DFT (r2SCAN) run on Ag2CdGeS4 in Pna21, No. 33, (100)-oriented surface, AgCdS2-terminated, with GeS beneath finished: calculated E_g,surf = 1.20 eV
DFT (r2SCAN) run on Sr2Cu3O4Cl2 in I4/mmm, No. 139, (103)-oriented surface, Cu-terminated, with O2Cl beneath finished: workfunction = 3.57 eV
DFT (r2SCAN) run on La2Pd2In in P4/mbm, (110) surface, ending in La over 2 In and, on the other side, ending in Pd over La2Pd2 finished: mean surface energy γ = 1.05 J m-2, mean surface stress (f_xx + f_yy)/2 (tension positive) = 0.9 N/m
hybrid DFT (HSE06) run on 4H-SiC, S_{C}-V_{Si} pair (remark: S_C–v_Si can rearrange into a lower defect) finished: net spin moment at charge -1 = 1 μ_B, net spin moment at charge -2 = 0 μ_B
DFT (r2SCAN) run on CaMg4Au in Pmma, No. 51, (100)-oriented surface, Mg-terminated, with Mg and CaMgAu beneath and, on the other side, Mg-terminated, with CaMgAu beneath finished: mean surface energy γ = 0.86 J m-2, mean surface stress (f_xx + f_yy)/2 (tension positive) = 0.4 N/m
r2SCAN with HSE06 band edges run on BiO2 in C2/c, No. 15, V_{O} center, site 8f at 0.09 0.08 0.98 (remark: further charges may be stable) finished: (2+/0) level relative to the valence band maximum = 1.37 eV, (2+/0) level's depth below the conduction band minimum = 0.97 eV, (0/2−) level relative to the valence band maximum = 2.08 eV, (0/2−) level's depth below the conduction band minimum = 0.26 eV
DFT (r2SCAN) run on C40 TaGe2 in P6422, No. 181, (11-21)-oriented surface, TaGe2-terminated, with TaGe2 and TaGe2 beneath finished: workfunction = 4.37 eV
DFT (r2SCAN) run on Lu2O2(O2) in C2/m, (001) surface, ending in O over Lu finished: direction-averaged surface stress (tensile positive) = 4.7 N/m